Co3Hf2Sc2 [R-3m] / OFR2 (remark: doubtful: it includes the strain energy of another functional's geometry) / formation energy per atom -0.29 eV atom⁻¹
Cd2MgO6Sn3 [P1], point defect P_O (next to 2 Cd and 2 Sn), 1 in 12 / DFT-LDA / cell spin magnetic moment 1 μB / maximum atom-resolved spin moment 0.361 μB
AlNi5Se2 [I4/mmm] / r²SCAN+rVV10 / V/N 14.4 Å³ per atom
Ba2Pt3CuGe4 [P-4m2], neutral Ge-on-Pt antisite (5-fold site), 30-atom cell / DFT (PBEsol) / N(E) within ~0.4 eV of EF 0.488 states/eV per atom
AgO2Rb [Cmcm] / OFR2 / computed VBM–CBM gap 1.29 eV
Bi3La4Te [I4/mmm], point defect Pb_Bi (site 2 of 2), 16.7% Pb / r²SCAN+SOC / N(E) within ~0.4 eV of EF 0.298 states/eV per atom
CdO3V [P-1] / rev-vdW-DF2 / formation energy per atom -2.00 eV atom⁻¹
MnFe2Ni3 [Amm2], (110) surface, 3.7 Å film / BLYP / computed VBM–CBM gap 0.00 eV